Calculated properties

Formula & Symmetry & System & Functional & Remark & Lattice thermal conductivity within one 100 nm grain (a) [W/(m K)] & Lattice thermal conductivity within one 100 nm grain (b) [W/(m K)] & Lattice thermal conductivity within one 100 nm grain (c) [W/(m K)] \\
\hline
Cu2MgSiTeSe3 & No. 8 & temp. 300 K & r2SCAN & - & 2.0 & 2.4 & 1.8 \\
barium zinc niobate (Ba3ZnNb2O9) & No. 164 & temp. 300 K & r2SCAN & - & 3.2 & 3.2 & 2.7 \\
MgSnTeO6 & No. 163 & temp. 600 K & r2SCAN & - & 6.0 & 6.0 & 7.7 \\
Sc3CrO6 & No. 148 & temp. 300 K & r2SCAN+U & - & 11 & 11 & 9.7 \\
Ca2RhNbO6 & No. 14 & temp. 300 K & r2SCAN & - & 5.3 & 4.9 & 5.0 \\
Rh2Te2IBr & Cm & at 300 K & r2SCAN+rVV10 & - & 1.7 & 7.4 & 5.0 \\
La2EuS4 & I-42d & at 600 K & r2SCAN & - & 0.90 & 0.90 & 0.95 \\
Na3Sr3GaP4 & No. 186 & temp. 300 K & r2SCAN+rVV10 & - & 1.1 & 1.1 & 1.2 \\
SrCa2Sb2 & No. 164 & temp. 300 K & r2SCAN+rVV10 & - & 2.0 & 2.0 & 2.4 \\
KBiP2Se6 & P21 & at 300 K & r2SCAN+rVV10 & - & 0.33 & 0.37 & 0.26 \\
Ru2SbAs3 & No. 6 & temp. 600 K & r2SCAN & - & 6.6 & 9.0 & 6.8 \\
LiNbO3-type magnesium metatitanate & - & temp. 300 K & r2SCAN & - & 8.6 & 8.6 & 8.2 \\
CuGa3As2Se2 & No. 115 & temp. 600 K & r2SCAN & - & 3.3 & 3.3 & 1.7 \\
SrY2S4 & No. 62 & temp. 300 K & r2SCAN & - & 1.1 & 3.0 & 1.5 \\
Ca3TaN3 & Cmcm & at 600 K & r2SCAN & - & 2.0 & 2.1 & 2.4 \\
SnGeSe4 & No. 112 & temp. 600 K & r2SCAN+rVV10 & - & 0.67 & 0.67 & 0.82 \\
K5CuPoO2 & No. 123 & temp. 300 K & r2SCAN+rVV10 & - & 1.3 & 1.3 & 1.1 \\
Ge2Se3 & No. 166 & temp. 300 K & r2SCAN+rVV10 & metallic, and in good metals electrons carry most of the heat; the lattice part leaves out scattering by electrons, so may be too high & 3.3 & 3.3 & 0.47 \\
SrLaCuGaO5 & No. 8 & temp. 300 K & r2SCAN & - & 2.2 & 1.6 & 2.4 \\
Nb2Co2AlSb & No. 122 & temp. 600 K & r2SCAN & - & 5.9 & 5.9 & 5.1 \\
Zn5SeS4 & I-4m2 & at 600 K & r2SCAN & - & 4.5 & 4.5 & 2.9 \\
FeVSe2 & No. 115 & temp. 300 K & r2SCAN+rVV10 & metallic, and in good metals electrons carry most of the heat; the lattice part leaves out scattering by electrons, so may be too high & 8.5 & 8.5 & 0.86 \\
yttrium trifluoride (YF3) & No. 63 & temp. 300 K & r2SCAN & - & 5.3 & 4.3 & 5.2 \\
SrGeS2 & Pmc21 & at 600 K & r2SCAN & - & 1.3 & 0.96 & 0.87 \\